Within DFT-HSE06, YGe3 in Pm-3m is found to have a density of electronic states g(E) within roughly 0.2 eV on either side of the Fermi level of 0.394 states/eV per atom, a Voigt–Reuss–Hill shear modulus of 33.97 GPa, a Hill Young's modulus E_H of 88.76 GPa, a C11 of 107.3 GPa, a C12 of 61.05 GPa and a C44 of 43.95 GPa.

Within DFT-PBEsol, TiRuRhMg in F-43m (on the lattice of TiRuRhIn) is found to have a density of electronic states g(E) within roughly 0.2 eV on either side of the Fermi level of 0.664 states/eV per atom, a mean Fermi speed of 4.571 10⁵ m/s, a Drude ħω_p (rms average over x, y and z) of 5.242 eV and an orientation-averaged ρλ product of 9.077 10⁻¹⁶ Ω m².

Within HISS, Hf2OS in P6_3/mmc (lattice fixed to that of Hf2CS) is found to have a density of electronic states g(E) within roughly 0.2 eV on either side of the Fermi level of 0.609 states/eV per atom.

L12 Pt3Zr in Pm-3m was studied in r²SCAN+rVV10, where its density of electronic states g(E) within roughly 0.2 eV on either side of the Fermi level equals 0.151 states/eV per atom and its mean Fermi speed equals 3.953 10⁵ m/s.

HgCa2NSb in P4/mmm was studied in DFT-r2SCAN, where its density of electronic states g(E) within roughly 0.2 eV on either side of the Fermi level equals 0.249 states/eV per atom.

V2HfS4Se2 in P-3m1 (lattice fixed to that of TiV2S4Se2) was studied in rVV10, where its density of electronic states g(E) within roughly 0.2 eV on either side of the Fermi level equals 0.360 states/eV per atom, its spin polarization around the Fermi energy equals 21.23 % and its maximum local spin moment equals 0.906 Bohr magnetons.

Within N12, antiperovskite AlTi3C is found to have a density of electronic states g(E) within roughly 0.2 eV on either side of the Fermi level of 0.576 states/eV per atom.

ZnIrLa in P-6m2 (+2.4% strain applied along the [1-100] axis) was studied in DFT-PBEsol, where its density of electronic states g(E) within roughly 0.2 eV on either side of the Fermi level equals 0.485 states/eV per atom, its mean Fermi speed equals 4.103 10⁵ m/s and its σ (uniaxial, tension positive) equals -0.352 GPa.

AlIrRu4Mo2 in R-3m was studied in DFT-r2SCAN, where its density of electronic states g(E) within roughly 0.2 eV on either side of the Fermi level equals 0.258 states/eV per atom.

Pd4Cu in I4/mmm was studied in BEEF-vdW (remark: doubtful), where its density of electronic states g(E) within roughly 0.2 eV on either side of the Fermi level equals 1.821 states/eV per atom.

Within r²SCAN+D3(BJ)-ATM, MoZr in P4/nmm is found to have a density of electronic states g(E) within roughly 0.2 eV on either side of the Fermi level of 0.960 states/eV per atom, a Drude ħω_p (rms average over x, y and z) of 5.354 eV, an ω_p (basal plane) of 5.749 eV, a Drude plasma energy ħω_p along the c axis of 4.461 eV, an orientation-averaged ρλ product of 8.760 10⁻¹⁶ Ω m² and a bulk resistivity × MFP, basal plane of 7.514 10⁻¹⁶ Ω m².

Within HISS, NbTa2C2 in C2/c is found to have a density of electronic states g(E) within roughly 0.2 eV on either side of the Fermi level of 0.289 states/eV per atom.